Computed values

Task: estimate the r2SCAN+D3(BJ)-ATM result for a neutral S-on-Mo antisite (site 3 of 3) in a sheet of Ta2Mo3S10 (30-atom cell, from the pure elements).
Answer: E_form 5.31 eV

Q: What does PBEsol give for the (101̄0) surface of KSrBi (P6₃/mmc, #194) (5.1 Å thin film)?
A: The E_surf is 0.77 J m⁻².

Task: estimate the MACE-MPA-0 (machine-learned potential) result for Au₂Bi₃ (P6₃/mmc, #194).
Answer: cell volume per atom 28.1 Å3/atom

Q: What does MACE-MPA-0 (machine-learned potential) give for Cu on the Mg site (next to 12 Co, 3 Mg and 1 Nb) in Mg₃NbCo₈ (P3m1, #156) (1 of 9 replaced)?
A: The energy of substitution is 0.49 eV.